Calculations on the gas-phase dissociative ionization e⁻ + MgCl(OiPr) → MgCl⁺ + OiPr + 2 e⁻ with r2SCAN-D4//ωB97X-D3(BJ) (remark: not checked against measurements) yield a thermochemical threshold at 0 K of 11.63 eV.
Calculations on the gas-phase dissociative electron attachment e⁻ + SiHMe(OEt)2 → SiHMe(OEt) + OEt⁻ with B2GP-PLYP-D3(BJ)//ωB97X-D3(BJ) (remark: not checked against measurements) yield a thermochemical threshold at 0 K of 3.48 eV.
Calculations on the dissociative attachment process e + NHCl2 → H⁻ + NCl2 in the gas phase with B2GP-PLYP-D3(BJ)//ωB97X-D3(BJ) (remark: not checked against measurements) yield a thermochemical threshold at 0 K of 2.78 eV.
With ωB97M-V//ωB97X-D3(BJ), we obtain for the gas-phase dissociative ionization e⁻ + Mg(NH2)(NEt2) → Mg(NEt2)⁺ (rearranged) + NH2 + 2 e⁻ (remark: not checked against measurements) a thermochemical threshold at 0 K of 10.18 eV.
Calculations on the electron-induced heterolytic cleavage ZrFCl → ZrCl⁺ + F⁻ in the gas phase with B2GP-PLYP-D3(BJ)//ωB97X-D3(BJ) (remark: not checked against measurements) yield a thermochemical threshold at 0 K of 10.00 eV.
Calculations on electron-attachment-induced C2H4 loss from gas-phase GaBr3(C2H4) giving GaBr3⁻ with r2SCAN-D4//ωB97X-D3(BJ) (remark: not checked against measurements) yield a thermochemical threshold at 0 K of -1.72 eV.
Calculations on H⁺ fragment ion production via e⁻ + TaHCl2 → TaCl2 + H⁺ + 2e⁻ in the gas phase with CCSD(T)//ωB97X-D3(BJ) (remark: not checked against measurements; a ground state's spin is unsure) yield a thermochemical threshold at 0 K of 16.65 eV.
With PBE0-D3(BJ)//ωB97X-D3(BJ), we obtain for the gas-phase ion-pair formation e⁻ + HfEtCl → HfEt⁺ (rearranged) + Cl⁻ + e⁻ (remark: not checked against measurements; the spin-orbit correction may lower a closed shell slightly too much) a thermochemical threshold at 0 K of 7.87 eV.
With PBE0-D3(BJ)//ωB97X-D3(BJ), we obtain for the dissociative attachment process e + MoBr3 → Br⁻ + MoBr2 in the gas phase (remark: not checked against measurements) a thermochemical threshold at 0 K of 0.06 eV.
With r2SCAN-D4//ωB97X-D3(BJ), we obtain for the gas-phase electron–WH2Cl collision process yielding the WHCl⁺ fragment ion, a neutral H atom and 2 free electrons (remark: not checked against measurements) a thermochemical threshold at 0 K of 11.13 eV.
With ωB97M-V//ωB97X-D3(BJ), we obtain for the gas-phase electron-impact dissociative ionization CF3CHFCF3 + e⁻ → CF3CHCF3⁺ (rearranged) + F + 2e⁻ (parent molecule: 1,1,1,2,3,3,3-heptafluoropropane) a thermochemical threshold at 0 K of 13.93 eV.
With PBE0-D3(BJ)//ωB97X-D3(BJ), we obtain for the gas-phase dissociative ionization e⁻ + ZnMe(hmds) → Zn(hmds)⁺ + CH3 + 2 e⁻ (hmds: bis(trimethylsilyl)amido) (remark: not checked against measurements) a thermochemical threshold at 0 K of 10.42 eV.
With r2SCAN-D4//ωB97X-D3(BJ), we obtain for the gas-phase dissociative electron attachment e⁻ + Nb(NtBu)(OH) → Nb(NtBu)⁻ + OH (remark: not checked against measurements; a ground state's spin is unsure) a thermochemical threshold at 0 K of 4.04 eV.
Calculations on the gas-phase ion-pair formation e⁻ + TaBr5 → TaBr4⁺ + Br⁻ + e⁻ with ωB97M-V//ωB97X-D3(BJ) (remark: not checked against measurements) yield a thermochemical threshold at 0 K of 6.45 eV.
With r2SCAN-D4//ωB97X-D3(BJ), we obtain for the gas-phase dissociative electron attachment e⁻ + ZnEt(OMe) → ZnEt + OCH3⁻ (remark: not checked against measurements) a thermochemical threshold at 0 K of 2.06 eV.
Calculations on the gas-phase electron–MgClI collision process yielding the MgI⁺ fragment ion, a neutral Cl atom and 2 free electrons with CCSD(T)//ωB97X-D3(BJ) (remark: not checked against measurements) yield a thermochemical threshold at 0 K of 12.13 eV.